| formula | symmetry | system | method | E(ε) − E(0) [meV/atom] | mean biaxial stress (tension positive) [GPa] |
|---|---|---|---|---|---|
| A15 Zr3Au | Pm-3n | +1% biaxial strain in the (110) plane | PET-OMat-S (machine-learned potential) | 2.552 | 1.940 |
| Zn2SSe | P3m1 | -1.5% biaxial strain in the (0001) plane | DFT-LDA | 4.751 | -2.411 |